First-principles data

the reaction ZrCpCl3* + H* → ZrCpCl2* + HCl* on Si-terminated ZrSi2(021) (axes c < a < b) by harmonic transition-state theory on optB88-vdW//rev-vdW-DF2 (remark: the same calculation in rev-vdW-DF2 missed its lab check on barriers; the barrier may be too low, as DFT didn't follow the whole path) -> log10 of the site-normalized forward rate constant in s⁻¹ at unit coverages, 200 °C -7.1, log10 of the site-normalized forward rate constant in s⁻¹ at unit coverages, 300 °C -3.5, log10 of the site-normalized forward rate constant in s⁻¹ at unit coverages, 400 °C -1.0, base-10 logarithm of the per-site reverse rate constant in s⁻¹ at 300 °C and unit coverages 5.4
Co(0001) (clean surface), surface Co atom (bonded to 9 Co, and to Zn of the adsorbate; level with the adsorbate-free surface's top heavy atom; one of 3 alike) beside the adsorbed product of the step ZnEt* → Zn* + Et* (earlier: ZnEt2 dissociates at its bond to Et), areal coverage of 1.19 per square nanometer by r2SCAN+rVV10 (remark: the product may have lower forms) -> smallest bond length d(Co–Co) 2.39 Å, maximum Co–Co bond length 2.51 Å, substrate–adsorbate bond distance d(Co–Zn) 2.44 Å
H2(ads) + Br(ads) → HBr(ads) + H(ads) on Hf/N-terminated HfN(100) by harmonic transition-state theory on r2SCAN+rVV10//rev-vdW-DF2 (remark: the same calculation in rev-vdW-DF2 missed its lab check on barriers; a lower path, on which other bonds change too, may exist; freeing the products takes more than this barrier; the path's real top is probably higher; probably too high; only an estimate, as no saddle converged; a reactant or product has no intact minimum) -> log10 of the site-normalized forward rate constant in s⁻¹ at unit coverages, 200 °C -8.5, log10 of the site-normalized forward rate constant in s⁻¹ at unit coverages, 300 °C -4.8, log10 of the site-normalized forward rate constant in s⁻¹ at unit coverages, 400 °C -2.2
H interstitial in amorphous Sn-Zn-O (Sn:Zn = 1:2), 154-atom cell, configuration 2 by HSE06 (relaxed in HSE06) + transition-state theory with r2SCAN prefactors (remark: a learned potential made the glass; the activation energy is too high, to judge by measurements on In-Ga-Zn oxides) -> activation energy of diffusion for the defect in the +1 charge state, 100–400 °C 1.17 eV, lg(D0 / cm² s⁻¹), charge state +1, Arrhenius fit over 100–400 °C -0.2
B-doped GaSb (F-43m, 5.5×10²⁰ cm⁻³, 3.12% of Ga sites substituted), non-SOC calculation, ordered array of charge-neutral dopants, undoped r2SCAN+rVV10 cell parameters by TASK on r2SCAN geometries (remark: not checked against measurements) -> number of delocalized host-band carriers per dopant atom 0.00
SiO2/Si(110), Si atom (bonded to 2 O at 1.61 to 1.63 Å and 2 Si at 2.31 to 2.34 Å; bonded to the added O; 0.6 Å into the Si from the interface) at interstitial O (charge 0; 2.0 Å into the Si from the interface) in a stack by r2SCAN ΔSCF on HSE06 geometries (remark: atoms' shifts narrowly missed their lab check; one small model of the interface; the frozen core made Si's shifts 12% too large in test molecules) -> Si 2p binding energy minus its mean over interior atoms of the silicon without the defect 1.46 eV
monolayer WS2 capped with amorphous HfO2, O vacancy (charge 0; 6.2 Å into the amorphous HfO2 from the interface; nearest its centre are Hf at 2.1 Å, Hf at 2.1 Å and O at 2.4 Å) in a stack by PBEsol on HSE06+D3(BJ) geometries (remark: atoms' shifts narrowly missed their lab check; one small model of the interface) -> initial-state O 1s binding energy shift due to the defect, for a single atom 2.8 Å from the defect centre 0.11 eV, defect-induced chemical shift of the oxygen 1s binding energy (initial state, one atom, lower-valued of 2 environments at 2.9 Å from the defect centre) 0.05 eV, initial-state O 1s core-level shift (CLS) in binding energy due to the defect for a single atom at 2.9 Å from its centre (higher in value of 2 inequivalent sites there) 0.12 eV, initial-state O 1s binding energy shift due to the defect, for a single atom 3.3 Å from the defect centre -0.03 eV, initial-state O 1s binding energy shift due to the defect, for a single atom 3.4 Å from the defect centre 0.02 eV, initial-state O 1s binding energy shift due to the defect, for a single atom 3.6 Å from the defect centre 0.08 eV
CoSi2 in Fm-3m, C1 fluorite lattice, fully relaxed shear along [11-2] on the (111) plane by GGA-PBEsol (remark: past the first instability in r2SCAN) -> τ_true(γ = 21%) 17.3 GPa, τ_true(γ = 24.5%) 19.1 GPa, τ_true(γ = 28%) 20.1 GPa, τ_true(γ = 31.5%) 21.0 GPa, τ_true(γ = 35%) 20.7 GPa, τ_true(γ = 38.5%) 18.9 GPa
the aqueous cleavage of the Si-O bond of Si(CH3)2-O in the ring Si(CH3)2O(SiH2O)3 (a cluster model of a low-k organosilicate) by water, 3 further explicit waters, in pure water, direct path with no adduct by ωB97M-V/SMD//B3LYP-D4 (remark: this method missed its lab check) -> effective activation Gibbs energy at 25 °C (maximum rise above the lowest preceding minimum, reactants included) 130.7 kJ mol⁻¹, log10 k (Eyring, per bond, k in s⁻¹, 25 °C, pure water) -10.1
α-Al2O3 in R-3c, Zr on Al's site next to Zr on Al's site, charge -2, atom: Al with 6 O at 1.72 to 2.07 Å, 3.3 Å from the defect by PBEsol ΔSCF on r2SCAN geometries (remark: such values missed their lab check, which had only other elements) -> Al 2p BE shift vs. pristine crystal -1.20 eV
gaseous Ge2H6, name: digermane by binary-encounter-Bethe (BEB) theory on G0W0 levels//ωB97X-D3(BJ) (remark: not checked against measurements) -> peak position of the electron-impact ionization cross section 56 eV
zinc-blende GaAs, V_As–Si_As center, charge +1, spin 1/2, about Cs symmetry, nucleus: Ga with 3 As at 2.40 Å, 4.34 Å from the atom with the most spin, mean of 2 alike by r2SCAN on HSE06 geometries (remark: this charge is never the stable one; the isotropic part lacks core polarization; in a test radical the isotropic part was over 25% off the all-electron value) -> gallium-69 contact hyperfine constant 23.4 MHz, dipolar hyperfine coupling T(⁶⁹Ga) (A∥ = A_iso + 2T) 12.9 MHz
dimerized Si(100) slab (2×1 reconstruction, one terminal H per dimer atom), gain peak (mostly the C-C stretch of CH bonded to two C) in the infrared difference spectrum (after less before, reacting groups only, field normal to the surface, 20 cm-1 line width) of the step Si-H* + CoCp2 → Si-C5H5* + CoH(C5H5), 1.2 nm² supercell by r2SCAN+rVV10 (remark: the product may have lower forms) -> harmonic frequency 1474 cm⁻¹
uncovered Pt(111) surface, reaction Ti(NMe2)4 → Ti(NMe2)3* + NMe2* (dissociative adsorption), surface cell area 1.07 nm² by r2SCAN+rVV10 (remark: not checked against measurements; its electronic state is in doubt; other bonds change too) -> energy of the product relative to the separated reactants -3.04 eV
AlN(10-10) with all Al on-top sites singly occupied by OH and all N on-top sites by H, band of the N-H stretch of weakly hydrogen-bonded NH bonded to three Al (the lower in wavenumber of 2 such; one mode per cell) at the reacting site after the step O-H* + MoO2Cl2 → O-MoO2Cl* + HCl, 0.9 nm² supercell by rev-vdW-DF2 (remark: not checked against measurements; the product may have lower forms) -> IR band intensity per simulation cell (electric field along the surface normal) 28 km/mol
NaCl-type ZnS with Mg substituting 50% of the cations, σ = 0, single SQS configuration, Zn24Mg24S48 by r2SCAN+rVV10 -> V per cation 33.54 Å3
monoclinic HfO2(010) with platinum(111) top and bottom electrodes, added F atom (bonded to 2 Hf at 2.13 Å and 1 Pt at 2.24 Å; 1.9 Å into the monoclinic HfO2(010) from the electrode's outer plane) at interstitial F (1.9 Å into the monoclinic HfO2(010) from the electrode's outer plane) in a stack by r2SCAN ΔSCF (remark: atoms' shifts narrowly missed their lab check; one small model of the interface; the oxide's binding energies are probably too high) -> F 1s CEBE (zero at EF, scale calibrated to one measured line) 684.78 eV
gas-phase ligand exchange between HfH3(CH3O) and AlH3 to form HfH4 and AlH2(CH3O) by r2SCAN-D4//ωB97X-D3(BJ) (remark: not checked against measurements) -> heat of reaction ΔH at 298 K 88.2 kJ mol⁻¹
individual Si atom on an uncovered RuAl(110) substrate by rev-vdW-DF2 (remark: the same calculation in r2SCAN+rVV10 missed its lab check on barriers) -> lowest hopping diffusion barrier 1.237 eV
zinc-blende InP in F-43m, Si_In–Be_In center, charge 0, atom: Be with 4 P at 2.22 to 2.37 Å, part of the defect by r2SCAN ΔSCF (remark: such values missed their lab check, which had only other elements; one k-point can split like atoms by about 0.3 eV) -> Be 1s core-level binding energy shift relative to substitutional Be on the In site in charge state -1 0.42 eV
NbN in P-6m2, Ge migration by the vacancy mechanism, on Nb's site, paired with a vacancy of Nb by r²SCAN (remark: not checked against measurements; activation energies built on it missed their lab check) -> in-plane migration barrier, (001) plane 2.41 eV, upper bound on the 3D migration barrier 3.57 eV, energy of the highest solute–vacancy exchange transition state above the lowest-energy solute–vacancy pair 0.24 eV
reaction Mo((CH3)3CN)2Cl2* → Mo(CH3C(CH2)(CH3)N)((CH3)3CN)Cl2* + H* on Mo(110) precovered with 9.1 CO per nm², 1.75 nm² surface supercell by r2SCAN+rVV10//rev-vdW-DF2 (remark: the same calculation in rev-vdW-DF2 missed its lab check on clean surfaces' barriers; the surface itself rearranges; the layer rearranges into a higher form than its reference, and a lower one may exist) -> change in apparent activation energy relative to the clean surface, both measured from the gas phase 3.20 eV
the reactant complex of the gas-phase abstraction ScBr3 + GeH3 → ScBr2 + GeH3Br, doublet by r2SCAN-D4//ωB97X-D3(BJ) (remark: not checked against measurements) -> enthalpy relative to the separated reactants at 298 K -54.5 kJ mol⁻¹
ordered AlSb0.5As0.5 in P-4m2, Co_i, alloy with ordered site occupancies by DD-RSH-CAM -> shortest Co–Al bond length, q = +2 2.76 Å, shortest Co–Al bond length, q = +1 2.67 Å
clean In0.5Ga0.5As(110) surface, reaction AsH3(g) → AsH2* + H* (dissociative adsorption; AsH2 goes to the Ga atom and H to the As atom) at two bonded surface atoms (bare Ga and bare As), surface cell area 1.46 nm² by r2SCAN+rVV10 (remark: one random arrangement of the alloy) -> zero-point correction to Ea from the adsorbed state -0.10 eV, zero-point vibrational contribution to the energy of the activated complex, relative to the separated reactants -0.05 eV, zero-point energy correction to the adsorption energy before reaction 0.05 eV, zero-point vibrational energy (ZPVE) correction to the reaction energy of the product relative to the separated reactants 0.01 eV
unmodified niobium (110), ordered monolayer of the carboxylic acid C11H5F17O2 (R-COOH → RCOO* + ½ H2, R = 1H,1H,2H,2H-perfluorodecyl), surface density 3.72 molecules per nm², 2 in each cell by r2SCAN+rVV10 on rev-vdW-DF2 geometries (remark: not checked against measurements; a carboxylate has bent over, and binds through its carbon too) -> reaction energy per molecule relative to the uncoated surface and gas-phase molecules (negative = favorable) -4.30 eV
InGaZnO4 (amorphous, bare surface), reaction AlMe2(OiPr) → AlMe(OiPr)* + Me* (dissociative adsorption), 1.16 nm² surface cell by r2SCAN+rVV10 (remark: one patch of a glass that a learned potential made) -> E_HOMO (slab, vs. vacuum, before reaction) -7.24 eV, E_LUMO − E_vac of the slab before reaction -5.32 eV, change in the supercell dipole moment along the outward surface normal from the pre-reaction surface to the TS 0.36 e Å
Al(CH3)2Cl* → Al(CH3)Cl* + CH3* on the (110) face of RhAl, Al/Rh-terminated, with 3.0 PF3 nm⁻² preadsorbed, 1.01 nm² surface supercell by harmonic transition-state theory on optB88-vdW//rev-vdW-DF2 (remark: the same calculation in rev-vdW-DF2 missed its lab check on clean surfaces' barriers; may be too fast, as any rise to the separated fragments isn't counted) -> log10 of the forward rate coefficient in s⁻¹ at 200 °C 12.2, log10 of the forward rate coefficient in s⁻¹ at 300 °C 12.3, log10 of the forward rate coefficient in s⁻¹ at 400 °C 12.3, log10 γ (reaction probability per gas-phase collision with the surface, no blocking by the layer, 300 °C) 0.0
SiMe3(OH) adsorbed on bare NiAl(110), coverage 1.08 × 10¹⁴ cm⁻², molecular state by r2SCAN+rVV10 -> ΔE_def of the adsorbate 0.11 eV
Ni in Fm-3m, P trapped at a vacancy, ferromagnetic, P next to 12 Ni, including the vacancy's formation, P taken from PH3 with release of H2 by r2SCAN on rescaled RPBE geometries (remark: not checked against measurements; this functional tends to overestimate metals' moments) -> solution energy E_sol excluding zero-point energy -0.69 eV, heat of solution with the ZPE correction calculated in RPBE -0.90 eV
silicon oxidation by aqueous H2O2 in the cluster approximation (Si-Si bond of SiF3-SiH(SiH3)2), 3 extra explicit H2O, [etchant] = 1 M, multistep oxidation pathway by ωB97M-V/C-PCM//B3LYP-D4 (remark: this method missed its lab check) -> free energy of the pre-reaction complex with respect to the isolated reactants at 25 °C 28.4 kJ mol⁻¹, ΔG‡(TS1) vs. separated reactants (Si–O formation + H transfer, 25 °C) 39.1 kJ mol⁻¹, relative Gibbs energy of the intermediate adduct (25 °C, separated reactants taken as zero) 43.6 kJ mol⁻¹, G(TS2) − G(separated reactants) for Si–O bond making, Si–Si and O–O bond breaking and H transfer at 25 °C 71.1 kJ mol⁻¹, Gibbs free energy of the product complex relative to the separated reactants at 25 °C -492.8 kJ mol⁻¹
Cu(111) (clean surface), surface Cu atom (bonded to 8 Cu, and to Al of the adsorbate; level with the adsorbate-free surface's top heavy atom; one of 3 alike) beside the adsorbed product of the step AlMe* → Al* + Me* (earlier: AlMe3 monomer dissociates at its bond to Me, then the fragment gives Me to the face), areal coverage of 1.14 per square nanometer by r2SCAN+rVV10 (remark: the product may have lower forms) -> smallest bond length d(Cu–Cu) 2.47 Å, maximum Cu–Cu bond length 2.54 Å, substrate–adsorbate bond distance d(Cu–Al) 2.53 Å